DFT results

r2SCAN+D3(BJ) predicts that TiTe3 [P21/m] has a lattice parameter a of 5.868 angstrom, a lattice constant b of 3.734 angstrom, a cell parameter along the c axis of 9.969 angstrom, a crystallographic density D_x of 6.621 g/cm³, a nearest-neighbor distance averaged over all atoms of 2.815 angstrom and a lattice parameter β (conventional cell) of 98.50 °.

PET-OMat-S (machine-learned potential) predicts that rhombohedral CaLaTeSe [R3m] (remark: without LO-TO splitting) has a top zone-centre optical mode of 176 cm-1.

DFT-LDA predicts that tetragonal Cs2Na2Mg4As3P [I4mm] (at 2 GPa) has a calculated minimum vertical band gap of 0.870 eV.

DFT (PBEsol) gives orthorhombic BaAlGaSe4 [Ama2] (-3% uniaxial strain along [001]) a softest optical mode frequency at q = 0 (negative if unstable) of 28.54 cm-1, a mean electronic dielectric constant ε_∞ of 5.943 and a long-wavelength index of refraction (isotropic average) of 2.438.

HSE06 hybrid DFT predicts that trigonal MgLaAu2Zn2 [P-3m1] (remark: without LO-TO splitting) has a top zone-centre optical mode of 207 cm-1.

PET-OMAD-S (machine-learned potential) gives monoclinic SrYScTe4 [P2/m] (+2.4% biaxial strain in the (001) plane, other dimensions held) (remark: without LO-TO splitting) a top zone-centre optical mode of 209 cm-1.

PBEsol+DMFT gives NbAuAl [P63/mmc] a largest paramagnetic-state d-shell local moment at long times of 0.245 μB, a max. d-shell μ_inst of 1.795 μB and a quasiparticle mass enhancement factor m*/m_b of 1.193.

r2SCAN+SOC predicts that rhombohedral Y2AlC [R-3m] has a cell volume per atom of 21.9 Å³ per atom.

PET-OMAD-S (machine-learned potential) predicts that cubic LiYRhSb [F-43m] has a Voigt–Reuss–Hill shear modulus of 45.73 GPa, a Young's modulus E in the Hill approximation of 119.1 GPa, a C11 of 140.9 GPa, a C12 of 79.64 GPa, a C44 of 59.82 GPa and a Poisson's ratio (Voigt–Reuss–Hill average) of 0.302.

HSE06 hybrid DFT gives hexagonal WPt5 [P-62m] (at 6 GPa) a cell volume per atom of 14.8 Å³ per atom.

GLLB-SC gives wurtzite AlAs [P63mc] (+2.4% uniaxial strain along [0001], other dimensions held) a calculated minimum vertical band gap of 3.041 eV. Experiment gives unstrained AlAs (F-43m) a smallest direct gap of 3.13 eV.

GFN1-xTB (tight binding) gives cubic MoIr7 [Fm-3m] a cell volume per atom of 15.7 Å³ per atom.

DFT-LDA gives LiSc2TaO6 [P21/c] a calculated minimum vertical band gap of 3.877 eV.

DFT (PBEsol) predicts that tetragonal FeCo2PdN [P4/mmm] (+2.25% shear strain between [110] and [001]) has a softest optical mode frequency at q = 0 (negative if unstable) of 112.7 cm-1.

MACE-MPA-0 (machine-learned potential) predicts that rhombohedral cadmium metastannate [R3c] has a C44 of 66.45 GPa, a Poisson's ratio (Voigt–Reuss–Hill average) of 0.302, a polycrystalline P-wave velocity of 5.722 km s⁻¹, a shear sound speed (polycrystalline) of 3.045 km s⁻¹ and a Debye temperature from elastic constants of 432.5 K. When CdSnO3 (perovskite structure, Pnma) is measured, the longitudinal speed of sound is 6.33 km/s (polycrystal) and the transverse speed of sound is 3.38 km/s (polycrystal).

PET-MAD-S 1.6 (machine-learned potential) gives orthorhombic SrCaHgP2 [Cmc21] (remark: without LO-TO splitting) a top zone-centre optical mode of 276 cm-1.

r2SCAN+SOC gives orthorhombic Cd2Zn2SSe3 [Amm2] a cell volume per atom of 24.8 Å³ per atom.

PET-OMAD-S+D3(BJ) (machine-learned potential) gives trigonal Zn2Al2Se3Te2 [P-3m1] a Voigt–Reuss–Hill shear modulus of 22.47 GPa, a Young's modulus E in the Hill approximation of 58.02 GPa, a C11 of 88.98 GPa, a C12 of 35.61 GPa, a C13 of 22.26 GPa and a C33 of 80.70 GPa.

DFT (PBEsol) gives Sr2Ag2Al [Immm] a K_0 of 43 GPa.

HSE06+D3(BJ) gives monoclinic BiSbAlS4Br [Cm] a calculated band gap of 2.17 eV.

PET-OMat-S (machine-learned potential) predicts that orthorhombic ScY2N3 [Immm] has a formation energy per atom of -1.80 eV atom⁻¹.

HSE06 hybrid DFT predicts that rhombohedral AgTlSe2 [R-3m] (remark: without LO-TO splitting) has a top zone-centre optical mode of 125 cm-1.

DFT (PBEsol) gives triclinic Mg4Zn2Te3S3 [P1] a hole effective mass m_h* harmonically averaged over directions of 0.504 m_0, a Voigt–Reuss–Hill shear modulus of 17.58 GPa, a Young's modulus E in the Hill approximation of 47.19 GPa, a Poisson's ratio (Voigt–Reuss–Hill average) of 0.342 and a polycrystalline P-wave velocity of 4.402 km s⁻¹.

DFT (PBEsol) gives cubic ordered MgS0.25Se0.75 [Pm-3m] (-1% uniaxial strain along [001]) a ΔE vs. the undeformed cell of 0.756 meV atom⁻¹ and a uniaxial stress (tension positive) of -1.240 GPa.